DFT results

r2SCAN+rVV10 gives an N atom (in C8H24N4Ta; bonded to 2 C and Ta; one of 2 alike) of the adsorbed product of the step O-H* + Ta(NMe2)5 → O-Ta(NMe2)4* + HNMe2 on hydroxyl-covered monoclinic HfO<sub>2</sub>(001) with a bridging OH density of 7.6 × 10¹⁴ cm⁻² (coverage = 0.95/nm2) (remark: the product may have lower forms) a shortest N–C bond of 1.45 Å, a largest bond length d(N–C) of 1.46 Å, a nitrogen–tantalum bond length of 2.05 Å and a height above the topmost non-hydrogen atom of the adsorbate-free surface of 3.2 Å.

r2SCAN+rVV10 gives an N atom (in C8H19N2Ta; bonded to 2 C and Ta) of the adsorbed product of the step O-H* + O-Ta(NtBu)(NEt2)2* → (O)2Ta(NtBu)(NEt2)* + HNEt2 (earlier: Ta(NtBu)(NEt2)3 binds at O-H and loses NEt2 as HNEt2) on amorphous Ta<sub>2</sub>O<sub>5</sub> bearing 4.7 OH groups per square nanometer (coverage = 0.79/nm2) (remark: one small patch, and a learned potential made the glass; the surface is metastable, as it has a lower form; the product may have lower forms) a shortest N–C bond of 1.46 Å, a largest bond length d(N–C) of 1.47 Å, a nitrogen–tantalum bond length of 1.94 Å and a height above the topmost non-hydrogen atom of the adsorbate-free surface of 0.0 Å.

r2SCAN+rVV10 gives an N atom (in a molecule with no bond to the surface; bonded to 3 C; one of 2 alike) of intact adsorbed 1,3-dimethylimidazol-2-ylidene on α-Al<sub>2</sub>O<sub>3</sub> (0001) (hydroxylated, bridging OH: 15.3 nm⁻²) (coverage = 0.73/nm2) a shortest N–C bond of 1.36 Å, a largest bond length d(N–C) of 1.45 Å and a height above the topmost non-hydrogen atom of the adsorbate-free surface of 3.6 Å.

r2SCAN+rVV10 predicts that an N atom (bonded to 2 C and Zr, and to Cu of the surface; one of 2 alike) of intact adsorbed Zr(NEtMe)4 on adsorbate-free Cu (111) facet (coverage = 0.67/nm2) has a shortest N–C bond of 1.46 Å, a largest bond length d(N–C) of 1.47 Å, a nitrogen–zirconium bond length of 2.15 Å, a bond length between adsorbate N and surface Cu of 2.25 Å and a height above the topmost non-hydrogen atom of the adsorbate-free surface of 2.5 Å.

r2SCAN+rVV10 gives an N atom (in C9H24N3Zr; bonded to 2 C and Zr; accepting an H bond from O; one of 3 alike) of the adsorbed product of the step O-H* + Zr(NEtMe)4 → O-Zr(NEtMe)3* + HNEtMe on hydroxylated (0001) slab of hexagonal La<sub>2</sub>O<sub>3</sub> (OH coverage: 10.0 nm⁻²) (coverage = 0.83/nm2) (remark: one of several forms of this termination; the surface is metastable, as it has a lower form; the product may have lower forms) a shortest N–C bond of 1.45 Å, a largest bond length d(N–C) of 1.46 Å, a nitrogen–zirconium bond length of 2.13 Å, a H···A distance as acceptor A in O–H···A of 2.04 Å and a height above the topmost non-hydrogen atom of the adsorbate-free surface of 2.4 Å.